{"formula": "hafnium silicate (HfSiO4)", "sg": "I4_1/amd", "case": "P_Si–N_O pair, charge 0, atom: P with 1 N at 1.55 Å and 3 O at 1.57 to 1.58 Å, part of the defect", "xc": "PBEsol ΔSCF on r²SCAN geometries", "remark": "such values missed their lab check, which had only other elements", "P 2p BE shift referenced to the phosphorus-on-silicon defect with charge +1 [eV]": -1.39}
{"formula": "zinc-blende GaP", "sg": "F-43m", "case": "Zr on Ga's site, charge +1, atom: P with 3 Ga at 2.38 Å and 1 Zr at 2.51 Å, 2.5 Å from the defect", "xc": "r²SCAN ΔSCF", "remark": "such values missed their lab check, which had only other elements; one k-point can split like atoms by about 0.3 eV", "P 2p core-level shift (CLS) referenced to the ideal bulk crystal [eV]": 0.11, "initial-state contribution to the P 2p core-level shift relative to the perfect crystal [eV]": 0.07, "final-state contribution to the P 2p core-level shift relative to the perfect crystal [eV]": 0.04}
{"formula": "zinc-blende InP", "sg": "F-43m", "case": "P on In's site next to interstitial H, charge +1, atom: P with 1 H at 1.43 Å, 3 In at 2.56 Å and 1 P at 3.25 Å, 1.4 Å from the defect", "xc": "PBEsol ΔSCF on r²SCAN geometries", "remark": "such values missed their lab check, which had only other elements; one k-point can split like atoms by about 0.3 eV", "P 2p core-level shift (CLS) referenced to the ideal bulk crystal [eV]": 0.41}